DFT results

Q: What does r2SCAN meta-GGA give for a Ga atom (neighbours O at 1.81, 1.89 and 1.91 Å; H at 1.61 Å; nearest metal In at 2.97 Å; 1.61 Å from the defect) at an O vacancy holding one H (charge -1; as H on metal; the missing O was bonded to 3 In and 1 Ga; nearest metals Ga at 1.9 Å, In at 2.4 Å, In at 2.6 Å, In at 2.7 Å and In at 3.1 Å) in non-crystalline In-Ga oxide of metal composition In:Ga = 1:1 (remark: such values missed their lab check; a learned potential made the glass; it may ionize in a larger cell; metals trap two of the electrons, and in HSE06 such forms are almost never as stable as charge +1; includes a lasting rearrangement of the glass)?
A: The ⁷¹Ga NMR quadrupolar coupling parameter C_Q is 31.0 MHz and the electric field gradient asymmetry parameter is 0.73.

Task: estimate the HSE06 on r²SCAN geometries result for a Ga atom (bonded to 4 O at 1.84 to 1.91 Å) in amorphous oxide with a metal composition of In:Ga:Zn = 2:1:3 (defect-free, quenched sample 7) (remark: such values missed their lab check; a learned potential made the glass).
Answer: ⁷¹Ga NMR quadrupolar coupling parameter C_Q 14.7 MHz

Task: estimate the r2SCAN meta-GGA result for a Ga atom (bonded to 4 O; 3.86 Å from the defect) at interstitial H (charge -1; as H on metal; nearest metals Ga at 1.6 Å, Zn at 2.0 Å, Ga at 3.1 Å, Zn at 3.1 Å and Zn at 3.2 Å) in non-crystalline Ga-Zn oxide of metal composition Ga:Zn = 5:1 (remark: such values missed their lab check; a learned potential made the glass; usually not the lowest form at this charge; includes a lasting rearrangement of the glass).
Answer: ⁷¹Ga NMR quadrupolar coupling parameter C_Q 22.7 MHz and electric field gradient asymmetry parameter 0.74

Task: estimate the LAK on r²SCAN geometries result for a Ga atom (bonded to 4 O; 3.51 Å from the defect) at an O vacancy (charge +2; the missing O was bonded to 2 In, 1 Ga and 1 Zn; nearest metals Ga at 1.6 Å, Zn at 1.9 Å, In at 2.5 Å, In at 2.7 Å and In at 3.3 Å) in amorphous In-Ga-Zn oxide (In:Ga:Zn = 2:1:2) (remark: such values missed their lab check; a learned potential made the glass; includes a lasting rearrangement of the glass).
Answer: ⁷¹Ga NMR quadrupolar coupling parameter C_Q -8.8 MHz

Q: What does HSE06 on r²SCAN geometries give for a Ga atom (bonded to 4 O; 4.00 Å from the defect) at an O vacancy with one H 2.4 Å away (charge -1; as H on metal; the missing O was bonded to 1 Ga and 2 Zn; the metals nearest to the vacant site are Ga at 1.4 Å, Zn at 1.6 Å, Zn at 1.7 Å, Ga at 3.3 Å and Ga at 3.4 Å) in amorphous Ga-Zn oxide (Ga:Zn = 1:1) (remark: such values missed their lab check; a learned potential made the glass; metals trap two of the electrons)?
A: The ⁷¹Ga NMR quadrupolar coupling parameter C_Q is -13.4 MHz.

Task: estimate the LAK on r²SCAN geometries result for a Ga atom (neighbours O at 1.84, 1.99, 2.12 and 2.15 Å; H at 1.58 Å; nearest metal Ga at 2.94 Å; 1.58 Å from the defect) at an O vacancy holding one H (charge +1; as H on metal; the missing O was bonded to 3 Ga; nearest metals Ga at 1.9 Å, Ga at 2.3 Å, Ga at 2.7 Å, Ga at 2.9 Å and Ga at 2.9 Å) in non-crystalline In-Ga oxide of metal composition In:Ga = 1:2 (remark: such values missed their lab check; a learned potential made the glass).
Answer: ⁷¹Ga NMR quadrupolar coupling parameter C_Q -39.3 MHz and electric field gradient asymmetry parameter 0.18

Q: What does LAK on r²SCAN geometries give for a Ga atom (bonded to 4 O; 3.56 Å from the defect) at an O vacancy holding one H (charge -1; as H on metal; the missing O was bonded to 2 Ga and 1 Zn; nearest metals Ga at 1.5 Å, Ga at 1.7 Å, Zn at 2.3 Å, Ga at 3.2 Å and Ga at 3.3 Å) in amorphous In-Ga-Zn oxide (In:Ga:Zn = 1:3:2) (remark: such values missed their lab check; a learned potential made the glass; metals trap two of the electrons, and in HSE06 such forms are almost never as stable as charge +1)?
A: The ⁷¹Ga NMR quadrupolar coupling parameter C_Q is -8.0 MHz.

Q: What does LAK on r²SCAN geometries give for a Ga atom (bonded to 4 O; 3.41 Å from the defect) at an O vacancy with two H 3.9 and 4.1 Å away (charge 0; as two H on metals; the missing O was bonded to 3 Ga; the metals nearest to the vacant site are Ga at 2.1 Å, Ga at 2.1 Å, Ga at 2.8 Å, Ga at 2.9 Å and Ga at 2.9 Å) in non-crystalline In-Ga oxide of metal composition In:Ga = 1:5 (remark: such values missed their lab check; a learned potential made the glass; includes a lasting rearrangement of the glass)?
A: The ⁷¹Ga NMR quadrupolar coupling parameter C_Q is -23.5 MHz.

Q: What does r2SCAN meta-GGA give for a Ga atom (neighbours O at 1.84, 1.86, 1.94, 2.11 and 2.17 Å; nearest metal Ga at 2.87 Å; 3.05 Å from the defect) at an O vacancy (charge +2; the missing O was bonded to 1 In and 2 Ga; nearest metals In at 2.4 Å, Ga at 2.4 Å, Zn at 2.7 Å, Zn at 2.8 Å and Zn at 3.0 Å) in amorphous In-Ga-Zn oxide (In:Ga:Zn = 1:2:1) (remark: such values missed their lab check; a learned potential made the glass)?
A: The ⁷¹Ga NMR quadrupolar coupling parameter C_Q is 17.5 MHz and the electric field gradient asymmetry parameter is 0.28.

Q: What does HSE06 on r²SCAN geometries give for a Ga atom (bonded to 5 O; 3.31 Å from the defect) at interstitial H (charge -1; as a hydroxyl; nearest metals Zn at 2.7 Å, In at 2.7 Å, In at 3.1 Å, Zn at 3.2 Å and Ga at 3.3 Å) in amorphous oxide with a metal composition of In:Ga:Zn = 1:4:1 (remark: such values missed their lab check; a learned potential made the glass; metals trap two of the electrons, and in HSE06 such forms are almost never as stable as charge +1)?
A: The ⁷¹Ga NMR quadrupolar coupling parameter C_Q is 9.9 MHz.

Q: What does HSE06 on r²SCAN geometries give for a Ga atom (bonded to 4 O at 1.81 to 1.91 Å) in non-crystalline Ga-Zn oxide of metal composition Ga:Zn = 1:5 (defect-free, quenched sample 3) (remark: such values missed their lab check; a learned potential made the glass)?
A: The ⁷¹Ga NMR quadrupolar coupling parameter C_Q is 23.1 MHz.

Task: estimate the HSE06 on r²SCAN geometries result for a Ga atom (bonded to 5 O at 1.88 to 2.16 Å) in amorphous oxide with a metal composition of In:Ga:Zn = 3:1:1 (defect-free, quenched sample 5) (remark: such values missed their lab check; a learned potential made the glass).
Answer: ⁷¹Ga NMR quadrupolar coupling parameter C_Q 11.4 MHz

Task: estimate the r2SCAN meta-GGA result for a Ga atom (bonded to 5 O at 1.87 to 2.04 Å) in non-crystalline In-Ga oxide of metal composition In:Ga = 2:1 (defect-free, quenched sample 5) (remark: such values missed their lab check; a learned potential made the glass).
Answer: ⁷¹Ga NMR quadrupolar coupling parameter C_Q 16.4 MHz and electric field gradient asymmetry parameter 0.74

Q: What does HSE06 on r²SCAN geometries give for a Ga atom (bonded to 4 O; 3.07 Å from the defect) at an O vacancy with one H 2.3 Å away (charge +1; as H on metal; the missing O was bonded to 1 In, 1 Ga and 2 Zn; the metals nearest to the vacant site are Ga at 2.0 Å, Zn at 2.2 Å, Zn at 2.4 Å, In at 3.0 Å and Ga at 3.1 Å) in amorphous InGaZnO4 (remark: such values missed their lab check; a learned potential made the glass)?
A: The ⁷¹Ga NMR quadrupolar coupling parameter C_Q is -15.0 MHz.

Q: What does r2SCAN meta-GGA give for a Ga atom (bonded to 4 O; 3.63 Å from the defect) at interstitial H (charge +1; as a hydroxyl; nearest metals Zn at 2.4 Å, In at 2.5 Å, Zn at 2.5 Å, In at 2.6 Å and Zn at 2.7 Å) in amorphous oxide with a metal composition of In:Ga:Zn = 1:1:4 (remark: such values missed their lab check; a learned potential made the glass; includes a lasting rearrangement of the glass)?
A: The ⁷¹Ga NMR quadrupolar coupling parameter C_Q is -16.2 MHz and the electric field gradient asymmetry parameter is 0.86.

Q: What does HSE06 on r²SCAN geometries give for a Ga atom (bonded to 4 O at 1.80 to 1.91 Å) in amorphous oxide with a metal composition of In:Ga:Zn = 3:2:1 (defect-free, quenched sample 8) (remark: such values missed their lab check; a learned potential made the glass)?
A: The ⁷¹Ga NMR quadrupolar coupling parameter C_Q is 21.4 MHz.

Task: estimate the HSE06 on r²SCAN geometries result for a Ga atom (with a share of the trapped electrons; neighbours O at 1.85, 1.90 and 1.93 Å; nearest metal Ga at 2.53 Å; 3.07 Å from the defect) at an O vacancy holding one H (charge -1; as H on metal; the missing O was bonded to 2 Ga and 1 Zn; nearest metals Ga at 1.8 Å, Ga at 1.9 Å, Ga at 3.1 Å, Ga at 3.1 Å and Zn at 3.3 Å) in non-crystalline Ga-Zn oxide of metal composition Ga:Zn = 2:1 (remark: such values missed their lab check; a learned potential made the glass; metals trap two of the electrons).
Answer: ⁷¹Ga NMR quadrupolar coupling parameter C_Q 15.4 MHz and electric field gradient asymmetry parameter 0.62

Task: estimate the HSE06 on r²SCAN geometries result for a Ga atom (bonded to 4 O at 1.81 to 1.90 Å) in amorphous Ga-Zn oxide (Ga:Zn = 1:2) (defect-free, quenched sample 6) (remark: such values missed their lab check; a learned potential made the glass).
Answer: ⁷¹Ga NMR quadrupolar coupling parameter C_Q 17.4 MHz

Task: estimate the HSE06 on r²SCAN geometries result for a Ga atom (bonded to 4 O; to 5 O without the defect; 2.38 Å from the defect) at an O vacancy (charge 0; the missing O was bonded to 1 In, 1 Ga and 2 Zn; nearest metals Zn at 1.6 Å, Zn at 1.7 Å, In at 2.2 Å, Ga at 2.4 Å and Zn at 2.8 Å) in amorphous oxide with a metal composition of In:Ga:Zn = 1:3:6 (remark: such values missed their lab check; a learned potential made the glass).
Answer: ⁷¹Ga NMR quadrupolar coupling parameter C_Q 33.8 MHz

Task: estimate the r2SCAN meta-GGA result for a Ga atom (bonded to 4 O; 3.77 Å from the defect) at interstitial H (charge -1; as H on metal; nearest metals In at 1.8 Å, In at 2.1 Å, Zn at 3.0 Å, In at 3.1 Å and In at 3.4 Å) in amorphous In-Ga-Zn oxide (In:Ga:Zn = 4:1:1) (remark: such values missed their lab check; a learned potential made the glass; usually not the lowest form at this charge).
Answer: ⁷¹Ga NMR quadrupolar coupling parameter C_Q 6.6 MHz and electric field gradient asymmetry parameter 0.47

Q: What does LAK on r²SCAN geometries give for a Ga atom (bonded to 4 O; 3.05 Å from the defect) at interstitial H (charge +1; as a hydroxyl; nearest metals In at 2.6 Å, In at 2.7 Å, In at 2.8 Å, In at 2.9 Å and Ga at 3.1 Å) in amorphous In-Ga-Zn oxide (In:Ga:Zn = 4:2:3) (remark: such values missed their lab check; a learned potential made the glass)?
A: The ⁷¹Ga NMR quadrupolar coupling parameter C_Q is 14.0 MHz.

Task: estimate the LAK on r²SCAN geometries result for a Ga atom (bonded to 5 O; 3.67 Å from the defect) at an O vacancy (charge +2; the missing O was bonded to 3 Ga; nearest metals Ga at 1.4 Å, Ga at 2.0 Å, Ga at 2.3 Å, Ga at 2.7 Å and Ga at 3.3 Å) in Ga₂O₃ in the amorphous phase (remark: such values missed their lab check; a learned potential made the glass).
Answer: ⁷¹Ga NMR quadrupolar coupling parameter C_Q 18.1 MHz

Q: What does LAK on r²SCAN geometries give for a Ga atom (bonded to 5 O; to 4 O without the defect; 2.54 Å from the defect) at interstitial H (charge -1; as a hydroxyl; nearest metals Ga at 2.5 Å, In at 2.6 Å, In at 2.7 Å, In at 3.0 Å and In at 3.2 Å) in amorphous In-Ga-Zn oxide (In:Ga:Zn = 2:3:1) (remark: such values missed their lab check; a learned potential made the glass; it may ionize in a larger cell; metals trap two of the electrons, and in HSE06 such forms are almost never as stable as charge +1)?
A: The ⁷¹Ga NMR quadrupolar coupling parameter C_Q is 24.2 MHz.

Q: What does r2SCAN meta-GGA give for a Ga atom (bonded to 4 O; 3.73 Å from the defect) at interstitial H (charge -1; as H on metal; nearest metals In at 1.8 Å, Ga at 2.3 Å, In at 2.9 Å, In at 2.9 Å and In at 3.7 Å) in amorphous In-Ga-Zn oxide (In:Ga:Zn = 10:1:1) (remark: such values missed their lab check; a learned potential made the glass; usually not the lowest form at this charge)?
A: The ⁷¹Ga NMR quadrupolar coupling parameter C_Q is 16.3 MHz and the electric field gradient asymmetry parameter is 0.48.